harmonic transition-state theory on RPBE//rev-vdW-DF2 run on bond scission of adsorbed CH3CH2C(O)CHCHCHCH that gives CH3CHC(O)CHCHCHCH* and H* on iridium (111) finished: log10(k_f/s⁻¹) at 200 °C = 4.6, log10(k_f/s⁻¹) at 300 °C = 5.9, log10(k_f/s⁻¹) at 400 °C = 6.9, log10 of the reverse reaction rate per site in s⁻¹ at unit coverages and 300 °C = 5.8
harmonic transition-state theory on rev-vdW-DF2 run on reaction C2* → 2 C* on Si-terminated C54-TiSi2(111) (remark: this method missed its lab check on barriers) finished: log10(k_f/s⁻¹) at 200 °C = 2.4, log10(k_f/s⁻¹) at 300 °C = 4.2, log10(k_f/s⁻¹) at 400 °C = 5.5
harmonic transition-state theory on rev-vdW-DF2 run on reaction Mo(PF3)6* → Mo(PF3)5* + PF3* on Si-terminated tetragonal MoSi2(112) precovered with 15.7 Si per nm², simulation cell of 1.65 nm² in the surface plane (remark: this method missed its lab check on clean surfaces' barriers; the surface itself rearranges; the layer rearranges into a lower form than its reference; the search may have missed a lower arrangement of the layer; the layer is metastable) finished: log10(k_f/s⁻¹) at 200 °C = 2.9, log10(k_f/s⁻¹) at 300 °C = 4.7, log10(k_f/s⁻¹) at 400 °C = 6.0, log10 of the reverse reaction rate per site in s⁻¹ at unit coverages and 300 °C = -0.5, log10 of the reactive sticking coefficient at 300 °C = -5.2
harmonic transition-state theory on r²SCAN+rVV10//rev-vdW-DF2 run on the reaction cyclo[C(C)CHCHC(CC)CHCH]* + O* → cyclo[C(C)CCHC(CC)CHCH]* + OH* on Ru(0001) (remark: the same calculation in rev-vdW-DF2 missed its lab check on barriers; the barrier may be too low, as DFT didn't follow the whole path) finished: log10 of the forward rate constant in s⁻¹ at 200 °C, per site at unit coverages = -8.0, log10 of the forward rate constant in s⁻¹ at 300 °C, per site at unit coverages = -4.2, log10 of the forward rate constant in s⁻¹ at 400 °C, per site at unit coverages = -1.5, log10 of the reverse reaction rate per site in s⁻¹ at unit coverages and 300 °C = 4.6
harmonic transition-state theory on RPBE//rev-vdW-DF2 run on bond scission of adsorbed CH2CH2OH that gives CH2CHOH* and H* on platinum (111) finished: log10(k_f/s⁻¹) at 200 °C = 10.3, log10(k_f/s⁻¹) at 300 °C = 10.9, log10(k_f/s⁻¹) at 400 °C = 11.3, log10 of the reverse reaction rate per site in s⁻¹ at unit coverages and 300 °C = 6.6
harmonic transition-state theory on r²SCAN+rVV10//rev-vdW-DF2 run on loss of one H atom from adsorbed CH3CH2CH3 to the surface, forming CH3CH2CH2* and H*, on Al-terminated CuAl2(001) (θ phase) (remark: the same calculation in rev-vdW-DF2 missed its lab check on barriers) finished: log10(k_f/s⁻¹) at 200 °C = -1.1, log10(k_f/s⁻¹) at 300 °C = 1.2, log10(k_f/s⁻¹) at 400 °C = 2.8, log10 of the reverse reaction rate per site in s⁻¹ at unit coverages and 300 °C = 4.1, log10 of the reactive sticking coefficient at 300 °C = -11.7
harmonic transition-state theory on RPBE//rev-vdW-DF2 run on breakup of surface-bound RhCl(CO)2 into adsorbed RhCl(CO) and CO fragments on the (111) face of rhodium already carrying 6.0 NH per square nanometer, simulation cell of 1.01 nm² in the surface plane (remark: the layer rearranges into a higher form than its reference, and a lower one may exist; may be too fast, as any rise to the separated fragments isn't counted) finished: log10(k_f/s⁻¹) at 200 °C = 8.7, log10(k_f/s⁻¹) at 300 °C = 9.4, log10(k_f/s⁻¹) at 400 °C = 10.0, log10 of the probability of reaction per impinging gas molecule at 300 °C, provided the layer does not block it = 0.0
harmonic transition-state theory on rev-vdW-DF2 run on breakup of a C6 chain into CCCC and C2 (all adsorbed) on the nickel/silicon-terminated (111) face of NiSi, chain-C6: a chain of bare carbon atoms (remark: this method missed its lab check on barriers; the surface itself rearranges; the saddle has no imaginary mode on a rigid slab; the barrier may be too low, as DFT didn't follow the whole path) finished: log10(k_f/s⁻¹) at 200 °C = 0.4, log10(k_f/s⁻¹) at 300 °C = 2.7, log10(k_f/s⁻¹) at 400 °C = 4.3
harmonic transition-state theory on RPBE//rev-vdW-DF2 run on the reaction cyclo[C(CH2CH3)(O)CHCHCHCHCH]* → PhEt* + O* on Mo(321), PhEt: ethylbenzene finished: log10(k_f/s⁻¹) at 200 °C = 7.2, log10(k_f/s⁻¹) at 300 °C = 8.2, log10(k_f/s⁻¹) at 400 °C = 8.9, log10 of the reverse reaction rate per site in s⁻¹ at unit coverages and 300 °C = -5.6
harmonic transition-state theory on optB88-vdW//rev-vdW-DF2 run on loss of one Cl atom from adsorbed SiCl3 to the Co/Si-terminated CoSi2(110) surface, leaving SiCl2* and Cl* (remark: the same calculation in rev-vdW-DF2 missed its lab check on barriers) finished: log10(k_f/s⁻¹) at 200 °C = 10.6, log10(k_f/s⁻¹) at 300 °C = 11.0, log10(k_f/s⁻¹) at 400 °C = 11.2, log10 of the reverse reaction rate per site in s⁻¹ at unit coverages and 300 °C = 10.9
harmonic transition-state theory on RPBE//rev-vdW-DF2 run on chlorine abstraction from CpTiCl3* by AlCl2* yielding CpTiCl2* and AlCl3* on the Al-terminated (110) surface of Al3Ti (remark: the path may rise further; only an estimate, as no saddle converged) finished: log10 of the forward rate constant in s⁻¹ at 200 °C, per site at unit coverages = 8.5, log10 of the forward rate constant in s⁻¹ at 300 °C, per site at unit coverages = 9.2, log10 of the forward rate constant in s⁻¹ at 400 °C, per site at unit coverages = 9.6, log10 of the reverse reaction rate per site in s⁻¹ at unit coverages and 300 °C = 5.6
harmonic transition-state theory on RPBE//rev-vdW-DF2 run on elementary step CHOH* + * → COH* + H* on Mo3Si(110) with Si termination finished: log10(k_f/s⁻¹) at 200 °C = 7.7, log10(k_f/s⁻¹) at 300 °C = 8.8, log10(k_f/s⁻¹) at 400 °C = 9.6, log10 of the reverse reaction rate per site in s⁻¹ at unit coverages and 300 °C = 10.8
harmonic transition-state theory on optB88-vdW//rev-vdW-DF2 run on elementary step CH3NH* + * → CH3N* + H* on Al3Ta(110) with Al termination (remark: the same calculation in rev-vdW-DF2 missed its lab check on barriers) finished: log10(k_f/s⁻¹) at 200 °C = 0.5, log10(k_f/s⁻¹) at 300 °C = 2.8, log10(k_f/s⁻¹) at 400 °C = 4.5, log10 of the reverse reaction rate per site in s⁻¹ at unit coverages and 300 °C = 4.4
harmonic transition-state theory on optB88-vdW//rev-vdW-DF2 run on elementary step SiH2N(CH3)2* + * → N(CH3)2* + SiH2* on tetragonal WSi2(112) with Si termination (remark: the same calculation in rev-vdW-DF2 missed its lab check on barriers) finished: log10(k_f/s⁻¹) at 200 °C = 8.7, log10(k_f/s⁻¹) at 300 °C = 9.4, log10(k_f/s⁻¹) at 400 °C = 10.0, log10 of the reverse reaction rate per site in s⁻¹ at unit coverages and 300 °C = 8.1
harmonic transition-state theory on optB88-vdW//rev-vdW-DF2 run on surface reaction Al(CH3)2BrCl* + TiBr3* → Ti(CH3)Br3* + Al(CH3)BrCl* on the Al-terminated γ-TiAl(110) surface (remark: the same calculation in rev-vdW-DF2 missed its lab check on barriers; only an estimate, as no saddle converged; further bonds break past the saddle) finished: log10 of the forward rate constant in s⁻¹ at 200 °C, per site at unit coverages = 3.2, log10 of the forward rate constant in s⁻¹ at 300 °C, per site at unit coverages = 4.7, log10 of the forward rate constant in s⁻¹ at 400 °C, per site at unit coverages = 5.7, log10 of the reverse reaction rate per site in s⁻¹ at unit coverages and 300 °C = 2.4
harmonic transition-state theory on RPBE//rev-vdW-DF2 run on reaction Ti(CH3CH(CH3)O)4(NH2)* → Ti(CH3CH(CH3)O)4(NH)* + H* on N/Ti-terminated TiN(100) finished: log10(k_f/s⁻¹) at 200 °C = -0.4, log10(k_f/s⁻¹) at 300 °C = 2.0, log10(k_f/s⁻¹) at 400 °C = 3.7, log10 of the reverse reaction rate per site in s⁻¹ at unit coverages and 300 °C = 7.2
harmonic transition-state theory on r²SCAN+rVV10//rev-vdW-DF2 run on reaction chain-C6* → 2 CCC* on Al/Sc-terminated Al3Sc(111), chain-C6: a chain of bare carbon atoms (remark: the same calculation in rev-vdW-DF2 missed its lab check on barriers) finished: log10(k_f/s⁻¹) at 200 °C = -2.1, log10(k_f/s⁻¹) at 300 °C = 0.6, log10(k_f/s⁻¹) at 400 °C = 2.4, log10 of the reverse reaction rate per site in s⁻¹ at unit coverages and 300 °C = -0.3
harmonic transition-state theory on RPBE//rev-vdW-DF2 run on breakdown of CHCCHC already adsorbed on nickel (111) into CCHC* and CH* finished: log10(k_f/s⁻¹) at 200 °C = -0.4, log10(k_f/s⁻¹) at 300 °C = 1.9, log10(k_f/s⁻¹) at 400 °C = 3.6, log10 of the reverse reaction rate per site in s⁻¹ at unit coverages and 300 °C = 5.5
harmonic transition-state theory on RPBE//rev-vdW-DF2 run on loss of one H atom from adsorbed C2H2 to the Al/Co-terminated CoAl(110) surface, leaving CHC* and H* finished: log10(k_f/s⁻¹) at 200 °C = 2.7, log10(k_f/s⁻¹) at 300 °C = 4.7, log10(k_f/s⁻¹) at 400 °C = 6.2, log10 of the reverse reaction rate per site in s⁻¹ at unit coverages and 300 °C = 6.1, log10 of the reactive sticking coefficient at 300 °C = 0.0
harmonic transition-state theory on RPBE//rev-vdW-DF2 run on reaction Al(N(CH3)2)(dmap)* → Al(dmap)* + N(CH3)2* on Al/Ni-terminated NiAl(110), dmap: 1-dimethylamino-2-propoxide finished: log10(k_f/s⁻¹) at 200 °C = 2.3, log10(k_f/s⁻¹) at 300 °C = 4.2, log10(k_f/s⁻¹) at 400 °C = 5.6, log10 of the reverse reaction rate per site in s⁻¹ at unit coverages and 300 °C = 8.0
harmonic transition-state theory on rev-vdW-DF2 run on the reaction Al(CH3)3* + CuCl* → Al(CH3)3Cl* + Cu* on Cu(111) (remark: this method missed its lab check on barriers; the path may rise further; a lower minimum lies just before the saddle; only an estimate, as no saddle converged) finished: log10 of the forward rate constant in s⁻¹ at 200 °C, per site at unit coverages = 10.6, log10 of the forward rate constant in s⁻¹ at 300 °C, per site at unit coverages = 11.1, log10 of the forward rate constant in s⁻¹ at 400 °C, per site at unit coverages = 11.5
harmonic transition-state theory on RPBE//rev-vdW-DF2 run on dissociation of adsorbed SiCl3CH3 into adsorbed CH3 and adsorbed SiCl3 on the Ru/Si-terminated (110) surface of CsCl-type RuSi (remark: DFT didn't follow the whole path; an earlier saddle may be higher; further bonds break past the saddle; the reactant is unbound in this method, so this means little) finished: log10(k_f/s⁻¹) at 200 °C = -1.7, log10(k_f/s⁻¹) at 300 °C = 0.5, log10(k_f/s⁻¹) at 400 °C = 2.1
harmonic transition-state theory on RPBE//rev-vdW-DF2 run on the reaction COOH* → CO* + OH* on W(110) finished: log10(k_f/s⁻¹) at 200 °C = 9.1, log10(k_f/s⁻¹) at 300 °C = 9.8, log10(k_f/s⁻¹) at 400 °C = 10.3, log10 of the reverse reaction rate per site in s⁻¹ at unit coverages and 300 °C = 0.4
harmonic transition-state theory on optB88-vdW//rev-vdW-DF2 run on the reaction Ir(acac)(CO)* → Ir(acac)* + CO* on Si-terminated IrSi(011) (axes b < a < c), acac: acetylacetonate (remark: the same calculation in rev-vdW-DF2 missed its lab check on barriers; the barrier may be far too high, as the path may not begin at the reactant's lowest pose) finished: log10(k_f/s⁻¹) at 200 °C = -3.6, log10(k_f/s⁻¹) at 300 °C = -0.4, log10(k_f/s⁻¹) at 400 °C = 1.8, log10 of the reverse reaction rate per site in s⁻¹ at unit coverages and 300 °C = 5.8